Computed values

CaPd₃Ge (calcium palladium germanide) (P4mm, no. 99) by r2SCAN+D3(BJ)-ATM -> electronic density of states near the Fermi level (within about 0.2 eV) 0.244 states/eV per atom, polarization-averaged intraband plasma energy 4.499 eV, intraband plasma frequency ωp (E ∥ ab) 4.230 eV, ħω_p,c 4.992 eV, direction-averaged resistivity scaling figure of merit (ρ0λ) 19.93 10⁻¹⁶ Ω m², ρλ figure of merit for basal-plane transport 22.26 10⁻¹⁶ Ω m²
Mo-Ru-Co compound MoRu₂Co (P4/mmm, no. 123) by LDA -> electronic density of states near the Fermi level (within about 0.2 eV) 0.864 states/eV per atom, mean carrier speed at the Fermi energy 4.250 10⁵ m/s
WMoRuCo (Pmm2) by r2SCAN -> electronic density of states near the Fermi level (within about 0.2 eV) 1.001 states/eV per atom, mean carrier speed at the Fermi energy 3.711 10⁵ m/s, polarization-averaged intraband plasma energy 5.947 eV, direction-averaged resistivity scaling figure of merit (ρ0λ) 6.705 10⁻¹⁶ Ω m²
SrRu2Si2 (I4/mmm) by HSE03 -> electronic density of states near the Fermi level (within about 0.2 eV) 0.196 states/eV per atom, Voigt–Reuss–Hill shear modulus 69.79 GPa, Young's modulus E in the Hill approximation 161.3 GPa, elastic stiffness coefficient c11 249.5 GPa, elastic stiffness coefficient c12 70.42 GPa, elastic stiffness coefficient c13 29.25 GPa
CaScS₂ (calcium scandium sulfide) (P4/mmm, no. 123), lattice fixed to that of CaYS₂ by TM -> electronic density of states near the Fermi level (within about 0.2 eV) 0.407 states/eV per atom, mean carrier speed at the Fermi energy 5.536 10⁵ m/s
W₂TiSiC₄ (P3m1, no. 156), under biaxial strain of +1% in the (0001) plane by r2SCAN -> electronic density of states near the Fermi level (within about 0.2 eV) 0.470 states/eV per atom, E(ε) − E(0) 2.498 meV per atom, mean biaxial stress (tension positive) 3.187 GPa
Ba-Cu-Au compound Ba₂CuAu (P6₃/mmc, no. 194), -1.5% axial strain in the [1-100] direction by LDA (remark: doubtful: this method may have relaxed the cell to another structure than the given one) -> electronic density of states near the Fermi level (within about 0.2 eV) 0.532 states/eV per atom, E(ε) − E(0) -2.809 meV per atom, uniaxial stress σ (positive in tension) 0.101 GPa
trimanganese silicide (Mn₃Si) (Pm-3n, no. 223), lattice fixed to that of Mo₃Si by PBEsol -> electronic density of states near the Fermi level (within about 0.2 eV) 1.975 states/eV per atom, electron spin polarization in an energy window around EF 3.68 %, maximum spin magnetic moment on a single atom 2.455 μ_B [experiment: unstrained Mn3Si (DO3, Fm-3m): ordered moment 0.19 μB (for Mn, A,C site)]